zinc-blende SiGe in F-43m, vacancy of Ge next to interstitial H, an ordered alloy, net spin 1 μB at charge 0 and 0 μB at charge -1
functional: r²SCAN
remark: the same atoms are lower as another defect; the spin is unsure; a lower electronic state was found; such values missed their lab check
1D effective phonon energy ħΩ, charge 0, 0/-1 CCD: 13 meV
reorganisation energy λ for q = -1, starting at the q = 0 equilibrium geometry: 0.29 eV
HR factor, q = -1, starting at the q = 0 geometry: 21
1D effective phonon energy ħΩ, charge -1, 0/-1 CCD: 14 meV

m-zirconium oxide, Sr_Zr center, total magnetic moment 0 μB for q = 0 and 1 μB for q = -1, metastable configuration at q = -1
functional: DD-r²SCAN
remark: one charge is never the lowest (negative U); one vibration describes it poorly; such values missed their lab check
1D effective phonon energy ħΩ, charge 0, 0/-1 CCD: 72 meV
HR factor, q = -1, starting at the q = 0 geometry: 96
1D effective phonon energy ħΩ, charge -1, 0/-1 CCD: 40 meV

bixbyite indium sesquioxide, Vac_In–N_O pair, In site type: 6 × O at mean 2.19 Å, spin polarization 1 μB at q = +3 and 0 μB at q = +2
functional: HSE06
remark: it has rearranged away from the named sites; one charge is never the lowest (negative U); the same atoms are lower as another defect; such values missed their lab check
1D effective phonon energy ħΩ, charge +3, +3/+2 CCD: 26 meV
reorganisation energy λ for q = +2, starting at the q = +3 equilibrium geometry: 1.09 eV
HR factor, q = +2, starting at the q = +3 geometry: 32
1D effective phonon energy ħΩ, charge +2, +3/+2 CCD: 30 meV
emission FWHM at 0 K for electron capture in charge state +3: 0.47 eV

gallium monoarsenide, Vac_As–N_As pair, total magnetic moment 1 μB for q = 0 and 0 μB for q = -1, metastable configuration at q = 0
functional: HSE06
remark: one charge is never the lowest (negative U); one vibration describes it poorly; such values missed their lab check
1D effective phonon energy ħΩ, charge 0, 0/-1 CCD: 10 meV
HR factor, q = -1, starting at the q = 0 geometry: 45
1D effective phonon energy ħΩ, charge -1, 0/-1 CCD: 13 meV

rutile TiO2 in P42/mnm, Ru on Ti's site, net spin 1 μB at charge +3 and 2 μB at charge +2
functional: DD-r²SCAN
remark: depends on the cell's size; such values missed their lab check
1D effective phonon energy ħΩ, charge +3, +3/+2 CCD: 33 meV
reorganisation energy λ for q = +2, starting at the q = +3 equilibrium geometry: 0.77 eV
HR factor, q = +2, starting at the q = +3 geometry: 17
1D effective phonon energy ħΩ, charge +2, +3/+2 CCD: 36 meV
emission FWHM at 0 K for electron capture in charge state +3: 0.46 eV

InGaZnO4 in P2/m, Mg on Zn's site next to a vacancy of Zn, with its cations ordered, net spin 1 μB at charge +1 and 0 μB at charge 0
functional: r²SCAN
remark: one charge is never the lowest (negative U); the spin is unsure; such values missed their lab check
1D effective phonon energy ħΩ, charge +1, +1/0 CCD: 24 meV
reorganisation energy λ for q = 0, starting at the q = +1 equilibrium geometry: 1.30 eV
HR factor, q = 0, starting at the q = +1 geometry: 42
1D effective phonon energy ħΩ, charge 0, +1/0 CCD: 27 meV

zinc-blende GaSb in F-43m, Ga on Sb's site, net spin 1 μB at charge -1 and 0 μB at charge -2
functional: HSE06
remark: depends on the cell's size; such values missed their lab check
1D effective phonon energy ħΩ, charge -1, -1/-2 CCD: 11 meV
reorganisation energy λ for q = -2, starting at the q = -1 equilibrium geometry: 0.08 eV
HR factor, q = -2, starting at the q = -1 geometry: 5.2
1D effective phonon energy ħΩ, charge -2, -1/-2 CCD: 15 meV
emission FWHM at 0 K for electron capture in charge state -1: 0.09 eV

alpha-aluminium oxide, Li_Al center, spin-polarized, total moment 2 μB at charge state +2 and 1 μB at charge state +1
functional: HISS
remark: such values missed their lab check
1D effective phonon energy ħΩ, charge +2, +2/+1 CCD: 60 meV
reorganisation energy λ for q = +1, starting at the q = +2 equilibrium geometry: 1.74 eV
HR factor, q = +1, starting at the q = +2 geometry: 24
1D effective phonon energy ħΩ, charge +1, +2/+1 CCD: 67 meV
emission FWHM at 0 K for electron capture in charge state +2: 0.85 eV

cubic yttrium(III) oxide in Ia3̄, Vac_Y center, Y site type: 6 × O at mean 2.28 Å, spin polarization 3 μB at q = +2 and 2 μB at q = +1
functional: r²SCAN
remark: the spin is unsure; one charge would lose its carrier to a band; such values missed their lab check
1D effective phonon energy ħΩ, charge +2, +2/+1 CCD: 25 meV
reorganisation energy λ for q = +1, starting at the q = +2 equilibrium geometry: 0.71 eV
HR factor, q = +1, starting at the q = +2 geometry: 18
1D effective phonon energy ħΩ, charge +1, +2/+1 CCD: 30 meV
emission FWHM at 0 K for electron capture in charge state +2: 0.45 eV

diamond cubic Si in Fd-3m, As on Si's site next to Te on Si's site, net spin 1 μB at charge +2 and 0 μB at charge +1
functional: r²SCAN
remark: it has rearranged away from the named sites; the pair isn't bound at some charges; one vibration describes it poorly; one charge would lose its carrier to a band; such values missed their lab check
1D effective phonon energy ħΩ, charge +2, +2/+1 CCD: 12 meV
HR factor, q = +1, starting at the q = +2 geometry: 20
1D effective phonon energy ħΩ, charge +1, +2/+1 CCD: 12 meV
emission FWHM at 0 K for electron capture in charge state +2: 0.06 eV

ferroelectric orthorhombic hafnium dioxide, Sr_Hf center, spin-polarized, total moment 1 μB at charge state +1 and 0 μB at charge state 0
functional: HSE06
remark: the same atoms are lower as another defect; such values missed their lab check
1D effective phonon energy ħΩ, charge +1, +1/0 CCD: 28 meV
reorganisation energy λ for q = 0, starting at the q = +1 equilibrium geometry: 1.46 eV
HR factor, q = 0, starting at the q = +1 geometry: 43
1D effective phonon energy ħΩ, charge 0, +1/0 CCD: 30 meV
emission FWHM at 0 K for electron capture in charge state +1: 0.60 eV

hafnium zirconate in Pc, Vac_O–Sc_Hf pair, at an O site coordinated by 2 Hf and 1 Zr (mean distance 2.11 Å), magnetic moment 1 μB in charge state +2 and 0 μB in charge state +1
functional: r²SCAN
remark: one charge would lose its carrier to a band; such values missed their lab check
1D effective phonon energy ħΩ, charge +2, +2/+1 CCD: 27 meV
reorganisation energy λ for q = +1, starting at the q = +2 equilibrium geometry: 1.07 eV
HR factor, q = +1, starting at the q = +2 geometry: 26
1D effective phonon energy ħΩ, charge +1, +2/+1 CCD: 35 meV
emission FWHM at 0 K for electron capture in charge state +2: 0.56 eV